r2SCAN+rVV10 predicts that PtTeY2 [R-3m] has a states at Fermi level with spin-orbit coupling of 0.50 per eV per atom.